DFT results

Q: What does DD-RSH-CAM give for BaSr2CaSe4 (P2/m) (-3% uniaxial strain parallel to [100])?
A: The theoretical Eg^dir is 3.467 eV.

Task: estimate the r2SCAN meta-GGA result for Y2Co2In (Immm).
Answer: unit cell dimension a 4.276 Å, b 5.704 Å, c 8.448 Å, ρ 6.617 g/cm^3, avg. NN distance rNN 2.617 Å and In–neighbour distance averaged over the 4 closest atoms 2.764 Å

Q: What does r2SCAN+D3(BJ) give for HgNO2 (P2_1/c) (at 3 GPa)?
A: The min. optical phonon freq. at Γ (imag. as negative) is 27.63 cm^-1.

Q: What does r2SCAN meta-GGA give for Pb3Sn2Se5 (Immm)?
A: The ρ is 7.274 g/cm^3, the avg. NN distance rNN is 3.031 Å, the unit cell dimension a is 4.323 Å, the b is 6.120 Å, the c is 21.64 Å and the average distance from the Se site to its 6 nearest neighbors is 3.059 Å.

Task: estimate the PET-OMAD-S (machine-learned potential) result for PbMg2H6 (P4/mmm).
Answer: min. optical phonon freq. at Γ (imag. as negative) -131.1 cm^-1

Task: estimate the r2SCAN meta-GGA result for Cu2TlAlTe4 (I-42m) (remark: without LO-TO splitting).
Answer: highest phonon wavenumber at q = 0 (without LO–TO splitting) 327 cm^-1

Q: What does DFT-LDA give for Ga3Al2As4Sb (Imm2)?
A: The theoretical E_gap is 0.38 eV.

Q: What does DFT (PBEsol) give for RbNaCdO2 (C2/m)?
A: The average electron effective mass is 0.27 m₀.